* Au2Ti [I4/mmm]: PBEsol lowest zone-centre optic mode frequency (negative when imaginary) 120.2 cm^-1
* AsNbO4 [P-1]: r²SCAN unit-cell parameter a 5.440 Å, unit-cell parameter b 7.594 Å, c-axis length 8.224 Å, ρ 4.652 g/cm^3, mean distance to the closest neighbouring atom 1.811 Å